- orthorhombic ScAlN<sub>2</sub>(010)/cubic Rh(100): r2SCAN+rVV10 (remark: an idealized interface; this method failed its lab check) inverse interface capacitance with frozen ions -1.4 m²/F, added equivalent oxide thickness with frozen ions -0.5 Å
- orthorhombic ZrO<sub>2</sub>(100)/cubic Ta(100): r2SCAN+rVV10 (remark: an idealized interface; this method failed its lab check) inverse interface capacitance with frozen ions -2.3 m²/F, added equivalent oxide thickness with frozen ions -0.8 Å